First-principles data

Compound; Case; Theory; Remark; Harm. freq. [cm⁻¹]
α-cristobalite SiO2(101) with a single-silanol density of 4.9 nm⁻²; "band of the Mo-Cl stretch of Cl bonded to Mo (mixed with the Mo-S stretch of SH bonded to Mo; one mode per cell) at the reacting site after the step O-MoOCl3* + H2S → O-MoOCl2(SH)* + HCl (earlier: MoOCl4 binds at O-H and loses Cl as HCl), lateral cell size 1.6 nm²"; rev-vdW-DF2; "such values missed their lab check in r2SCAN+rVV10; the product may have lower forms; less sure, as it couples to atoms that were held"; 361